gas-phase reaction BMe2(OEt) → BMe2(OH) + C2H4 | PBE0-D3(BJ) | magnitude of the transition state's imaginary frequency: 1671 cm-1 | C-H distance in the transition state (breaking bond): 1.334 Å | O-C distance in the transition state (breaking bond): 2.007 Å | O-H distance in the transition state (forming bond): 1.321 Å
C11b WSi2(110) / 4 atomic planes of hcp Ru(0001) / C11b WSi2(110) junction, bottom-up, matched 1:3:1 in-plane cells, ≤ 2.5% lattice strain, aligned close-packed directions | DFT (PBEsol) (remark: the same calculation in r2SCAN missed its lab check; an idealized interface; a lower structure may exist) | work of adhesion (between the Ru and the upper WSi2): 5.12 J/m²
a-Ta2O5 with an OH site density of 4.7 sites/nm², reaction MoCl5 → MoCl4* + Cl* at a full inhibitor layer of acetylacetone (enol) (bound by Hacac + OH* → C5H7O2* + H2O; 3.1 per nm²), less one molecule per cell,, lateral cell area 1.27 nm², under 10 Pa of gas | transition-state theory on HSE06-D3(BJ)//r2SCAN+rVV10 (remark: not checked against measurements; from a constrained structure, not a true saddle; one patch of a glass that a learned potential made; the reference layer relaxed to a lower form; the slab has a lower form; with estimated vibrations) | log10 of the rate constant of the reaction from the adsorbed state in s⁻¹ (400 °C): 10.0
indium(III) antimonide (F-43m), S_Sb at the ISF on the (111) plane, defect charge of +1 | HSE06 on r2SCAN geometries (VASP) (remark: not checked against measurements; the reference site may not be converged; uncertain by about 0.005 eV from the potential step across the fault) | segregation energy (on the site nearest the fault plane, negative if bound, from the side of the polar fault on which the guest's energy is lower): -0.018 eV
amorphous mixed oxide of indium, gallium and zinc in the atomic proportions 2:1:2, O atom (bonded to 2 In and 2 Zn; 2.88 Å from the defect) at an O vacancy holding two H (charge +2; as one H on metal and a hydroxyl; the missing O was bonded to 3 In and 1 Ga; nearest metals Ga at 1.8 Å, In at 2.3 Å, In at 2.5 Å, In at 2.5 Å and Ga at 3.6 Å) | HSE06 on r2SCAN geometries (remark: such values missed their lab check; a learned potential made the glass) | quadrupole coupling C_Q of ¹⁷O: -1.93 MHz
adlayer of Cp on Si-terminated HfSi(210) (axes b < c < a), lateral cell area: 2.14 nm² | optB88-vdW//rev-vdW-DF2 (remark: not checked against measurements) | mean formation energy per adsorbate (3.3 per nm², against CH4(g) and H2(g)): 4.55 eV | mean formation energy per adsorbate (3.7 per nm², against CH4(g) and H2(g)): 4.61 eV
clean Rh(111), reaction Si2H6 → SiH3* + SiH3* (dissociative adsorption), lateral cell area of 0.99 nm² | r2SCAN+rVV10 (remark: this method missed its lab check on barriers; no saddle was found; r2SCAN+rVV10's magnetism here may be an artefact) | activation barrier (from the start of the path): 0.00 eV
a-InGaZnO4 at a low density of 5.24 g/cm³, O atom (bonded to 1 In, 1 Ga and 1 Zn; 3.85 Å from the defect) at interstitial H (charge +1; as a hydroxyl; nearest metals Ga at 2.5 Å, Zn at 2.7 Å, In at 2.9 Å, Ga at 3.0 Å and In at 3.0 Å) | r2SCAN meta-GGA (remark: not checked against measurements; a learned potential made the glass; without the cell's charged background, about 0.2 eV higher per unit of positive charge; with the core hole its sign may differ) | initial-state O 1s binding-energy shift (relative to its element's mean in the defect-free film): 0.01 eV | initial-state O 1s binding-energy shift (relative to the same atom without the defect): 0.10 eV
nitrided SiO2 on 4H-SiC(11-20), Si atom (bonded to 1 N at 1.88 Å and 2 C at 2.03 to 2.05 Å; 0.0 Å from the defect's centre; 0.4 Å into the 4H-SiC from the interface) at a Si dangling bond (backed by two C and one N) (charge -1; 0.4 Å into the 4H-SiC from the interface) in a stack | HSE06 hybrid DFT (remark: one small model of the interface) | intrinsic-atomic-orbital (IAO) charge of Si (ground state): 0.37 e
electron-induced loss of a singly charged oxygen cation from gas-phase PbOCl2 leaving neutral PbCl2 and 2 free electrons | ωB97M-V//ωB97X-D3(BJ) (remark: not checked against measurements) | thermochemical threshold energy at 0 K: 14.61 eV
molybdenum monophosphide (P-6m2), Al diffusion via vacancies, P-site species + V_P pair, chemical-potential range cut off by elemental precipitation or spontaneous vacancies, stability against other compounds not imposed | PBEsol on r2SCAN geometries (remark: the same calculation in r2SCAN missed its lab check; diffusion in real samples may be far faster) | activation energy of diffusion with equilibrium vacancies (Mo-rich): 3.62 eV | activation energy of diffusion with equilibrium vacancies (P-rich): 5.14 eV
tantalum metal (Im-3m), substitutional Mg (Ta site) at the 1/2⟨111⟩ dislocation of screw character, b = 1/2⟨111⟩, ξ ∥ ⟨111⟩, defect repeated periodically every 8.5 Å along the line | DFT (PBEsol) | distance from Mg to its nearest atom (in the bulk): 2.88 Å | Löwdin charge of Mg (in the bulk): 1.20 e
isolated He⁰–Ca⁰ atom pair, lowest electronic state found, relative to the separated-atom limit | scalar-relativistic MP2 (remark: not checked against measurements) | interaction energy (0.25 Å apart): 682.4 eV | interaction energy (0.3 Å apart): 473.6 eV | interaction energy (0.35 Å apart): 335.9 eV | interaction energy (0.4 Å apart): 242.9 eV | interaction energy (0.45 Å apart): 179.3 eV | interaction energy (0.5 Å apart): 135.1 eV
clean Ru(0001), reaction [C4H9S]* + Ru(EtCp)2 → EtCp* + [C4H9S]Ru(EtCp) (Ru(EtCp)2 = bis(ethylcyclopentadienyl)ruthenium) at a full inhibitor layer of butanethiol (bound by BuSH → C4H9S* + ½ H2; 5.7 per nm²), lateral cell area 1.57 nm², under 10 Pa of gas | transition-state theory on r2SCAN+rVV10 (remark: not checked against measurements; from a constrained structure, not a true saddle; with estimated vibrations) | log10 of the prefactor of the reaction from the adsorbed state in s⁻¹ (250 °C): 12.8 | log10 of the rate constant of the reaction from the adsorbed state in s⁻¹ (250 °C): -65.5
amorphous oxide of In and Zn in the atomic ratio 1:5, O atom (bonded to 3 In and 1 Zn; to 3 In and 2 Zn without the defect; 2.82 Å from the defect) at interstitial H (charge -1; as a hydroxyl; nearest metals Zn at 2.4 Å, Zn at 2.5 Å, Zn at 2.5 Å, Zn at 2.5 Å and Zn at 2.6 Å) | HSE06 on r2SCAN geometries (remark: such values missed their lab check; a learned potential made the glass; it may ionize in a larger cell; metals trap two of the electrons, and in HSE06 such forms are almost never as stable as charge +1) | quadrupole coupling C_Q of ¹⁷O: -1.80 MHz
SiCl2N(C(CH3)(NCH3))(CH3) adsorbed on Ni/Si-terminated NiSi(111) | optB88-vdW//rev-vdW-DF2 (remark: the same calculation in rev-vdW-DF2 missed its lab check) | formation energy (against CH4(g), NH3(g), SiH4(g), HCl(g) and H2(g)): -0.19 eV
gaseous RuOBr2, name: dibromooxoruthenium | ωB97M-V without VV10//ωB97X-D3(BJ) (remark: not checked against measurements; a ground state's spin is unsure) | mean static electronic polarizability: 12.9 Å³
gas-phase ion-pair formation e⁻ + NEt → H2CN⁺ (rearranged) + CH3⁻ + e⁻, parent molecule: ethylnitrene | CCSD(T)//ωB97X-D3(BJ) (remark: not checked against measurements) | thermochemical threshold energy at 0 K: 8.21 eV
gaseous CHFCl, name: chlorofluoromethyl radical | PBE0-D3(BJ)//ωB97X-D3(BJ) | adiabatic ionization energy: 8.50 eV
gaseous PtBr2 | r2SCAN-D4//PBE0-D3(BJ) (remark: spin-orbit coupling is treated only roughly) | energy of the broken-symmetry singlet relative to the triplet: 21.5 kJ/mol
beta-trisilicon tetranitride (P6_3/m), Sc-for-Si substitution, total magnetic moment 1 μB for q = 0 and 0 μB for q = -1 | HSE06 hybrid DFT (remark: from an extrapolated curve; such values missed their lab check) | relaxation energy (charge 0, from the geometry of charge -1): 0.65 eV | Huang Rhys factor (charge 0, from the geometry of charge -1): 9.3
P42/nmc tetragonal Hf0.5Zr0.5O2, Gd on 6.25% of cation sites, compensating O vacancies on 1.56% of O sites, σ = 0, single SQS configuration, Hf15Zr15Gd2O63 | DFT (PBEsol) (remark: the same calculation in r2SCAN+rVV10 missed its lab check) | energy relative to the polar Pca21 phase: 14.7 meV per formula unit
monoclinic zirconium oxide, Ru-for-Zr substitution, total magnetic moment 2 μB for q = +2 and 3 μB for q = +1 | DD-r2SCAN + one-dimensional multiphonon theory with HSE06 coupling (remark: the spin is unsure; a lower electronic state was found; the host also self-traps holes; from an extrapolated curve; such values missed their lab check badly, and real capture can be far faster) | direct multiphonon capture cross-section at 300 K (hole capture at charge +1): 9.3e-19 cm²
BCl2* → BCl* + Cl* on Ir(111) | optB88-vdW//rev-vdW-DF2 (remark: not checked against measurements) | reaction energy (each species adsorbed separately): -0.67 eV
the reaction H2* + Br* → HBr* + H* on Al-terminated γ-TiAl(110) | harmonic transition-state theory on optB88-vdW//rev-vdW-DF2 (remark: the same calculation in rev-vdW-DF2 missed its lab check on barriers; only an estimate, as no saddle converged) | log10 of the forward rate constant in s⁻¹ (200 °C, per site at unit coverages): -5.1 | log10 of the forward rate constant in s⁻¹ (300 °C, per site at unit coverages): -2.4 | log10 of the forward rate constant in s⁻¹ (400 °C, per site at unit coverages): -0.5 | log10 of the backward rate constant in s⁻¹ (300 °C, per site at unit coverages): 6.0
amorphous mixed oxide of indium, gallium and zinc in the atomic proportions 2:1:1, Zn atom (bonded to 4 O; 3.62 Å from the defect) at an O vacancy (charge 0; the missing O was bonded to 1 In and 2 Ga; nearest metals In at 1.5 Å, Ga at 1.7 Å, Ga at 2.8 Å, Zn at 3.2 Å and Zn at 3.3 Å) | HSE06 on r2SCAN geometries (remark: such values missed their lab check; a learned potential made the glass) | quadrupole coupling C_Q of ⁶⁷Zn: -23.4 MHz
amorphous In-Ga-Zn oxide (In:Ga:Zn = 5:1:6), In atom (bonded to 5 O; 3.00 Å from the defect) at an O vacancy (charge +2; the missing O was bonded to 3 In; nearest metals In at 2.3 Å, In at 2.5 Å, In at 3.0 Å, In at 3.2 Å and In at 3.3 Å) | LAK on r2SCAN geometries (remark: such values missed their lab check, which had only other elements; a learned potential made the glass; includes a lasting rearrangement of the glass) | quadrupole coupling C_Q of ¹¹⁵In: 194 MHz
surface reaction SiF(ads) → F(ads) + Si(ads) on Mo(111) | optB88-vdW//rev-vdW-DF2 (remark: not checked against measurements) | reaction energy (each species adsorbed separately): -0.50 eV
isolated Y⁰–Pd⁰ atom pair, lowest electronic state identified | scalar-relativistic r2SCAN | highest occupied orbital energy (2.2 Å apart): -3.45 eV
fragmentation of gaseous Ir(NH3) into Ir⁻ and NH3 upon electron attachment | r2SCAN-D4//ωB97X-D3(BJ) (remark: not checked against measurements) | thermochemical threshold energy at 0 K: -0.56 eV
clean silicon (111) surface with a 2×2 array of adatoms, reaction SiH3CH3(g) → SiH2CH3* + H* (dissociative adsorption; SiH2CH3 goes to the Si rest atom and H to the Si adatom) at an adatom and the nearest rest atom (bare Si and bare Si), lateral cell area of 1.54 nm² | r2SCAN+rVV10 | length of the new Si-Si bond in the product: 2.35 Å | length of the new H-Si bond in the product: 1.50 Å
amorphous In-Ga-Zn oxide (In:Ga:Zn = 1:3:2), O atom (bonded to 1 Ga and 2 Zn; 3.90 Å from the defect) at an O vacancy holding one H (charge -1; as H on metal; the missing O was bonded to 1 In and 3 Ga; nearest metals Ga at 1.8 Å, Ga at 2.2 Å, In at 2.2 Å, Ga at 2.4 Å and Ga at 3.0 Å) | HSE06 on r2SCAN geometries (remark: such values missed their lab check; a learned potential made the glass; metals trap two of the electrons, and in HSE06 such forms are almost never as stable as charge +1; includes a lasting rearrangement of the glass) | quadrupole coupling C_Q of ¹⁷O: 5.79 MHz